{"formula": "BaAg2As2", "sg": "I4/mmm", "case": "+1.6% uniaxial strain along [001]", "xc": "TPSS", "R at 589 nm [%]": 36.84, "real refractive index (589 nm)": 2.641, "extinction coefficient at 589 nm": 1.862, "real refractive index (193 nm)": 1.371, "extinction coefficient at 193 nm": 1.780}
{"formula": "V5Se2S2", "sg": "C2/m", "case": "+3.6% biaxial (001) strain at constant perpendicular cell length", "xc": "PBEsol", "DOS within ~0.2 eV of EF [states/eV per atom]": 0.737, "E_strain [meV atom⁻¹]": 34.47, "average in-plane stress (σxx + σyy)/2 (tensile > 0) [GPa]": 9.645}
{"formula": "Pd5AuBi4 intermetallic", "sg": "Immm", "case": "external pressure of 8 GPa", "xc": "AM05", "DOS within ~0.2 eV of EF [states/eV per atom]": 0.429}
{"formula": "MgGa2S2Se2", "sg": "P1", "xc": "LC-ωPBE", "θD^el [K]": 287.3}
{"formula": "KInMo2O8 (potassium indium molybdenum oxide)", "sg": "P-3m1", "xc": "r2SCAN", "ΔEf [eV atom⁻¹]": -2.17}
{"formula": "Ta4Nb5", "sg": "I4/mmm", "xc": "SG4", "DOS within ~0.2 eV of EF [states/eV per atom]": 1.363}
{"formula": "Co2PtAl3 intermetallic", "sg": "P4/mmm", "xc": "PBEsol", "atomic volume [Å3/atom]": 12.4}
{"formula": "cubic K2ReCl6", "case": "uniaxial strain ∥ [001]: +1.5%", "xc": "MACE-MPA-0 (machine-learned potential)", "remark": "not the ground state", "E_strain [meV atom⁻¹]": 0.277, "uniaxial tensile stress (negative in compression) [GPa]": 0.206}
{"formula": "Cd4ZnHgSe6 (cadmium zinc mercury selenide)", "sg": "P1", "xc": "Stillinger-Weber (force field)", "atomic volume [Å3/atom]": 26.9}
{"formula": "CoSbS", "sg": "P2_1/c", "xc": "PBEsol+DMFT", "maximum long-time d-shell magnetic moment in the paramagnetic phase [μ_B]": 0.045, "maximum short-time (τ = 0) d-shell moment [μ_B]": 1.337, "QP mass enhancement": 1.217}
{"formula": "Nb2CoCu intermetallic", "sg": "I4/mmm", "case": "uniaxial strain ∥ [110]: -1.5%", "xc": "r2SCAN+rVV10", "atomic volume [Å3/atom]": 14.2}
{"formula": "X2-Sc2SiO5", "sg": "C2/c", "case": "biaxially strained by +1.5% in the (001) plane", "xc": "r2SCAN", "theoretical smallest direct gap [eV]": 4.917}
{"formula": "NiZn7 intermetallic", "sg": "Fm-3m", "xc": "SCAN", "DOS within ~0.2 eV of EF [states/eV per atom]": 0.231}
{"formula": "Y3TiCo8 intermetallic", "sg": "R3m", "case": "external pressure of 5 GPa", "xc": "OFR2", "remark": "doubtful", "DOS spin polarization near EF [%]": -40.37, "largest atomic spin magnetic moment [μ_B]": 1.164}
{"formula": "ZrMn2Zn3", "sg": "P4/mmm", "xc": "MACE-MPA-0 (machine-learned potential)", "atomic volume [Å3/atom]": 15.4}
{"formula": "Mg3Cd2ZnO6 (magnesium cadmium zinc oxide)", "sg": "P3m1", "xc": "M06-SX", "theoretical Eg [eV]": 1.54}